Calculated properties

[Cd(CH₂N₅)(OH)(H₂O)₄] species in an aqueous medium, distorted octahedral, singlet, ligand bound by 1 ring N; ligand, in any protonation state: 5-aminotetrazolate by B3LYP-D4/C-PCM with no outer waters => d(Cd–N_ring) 2.226 angstrom, cadmium–hydroxide bond length 2.121 angstrom, shortest Cd–O_w bond distance 2.467 angstrom, d_max(Cd–OH2) 2.547 angstrom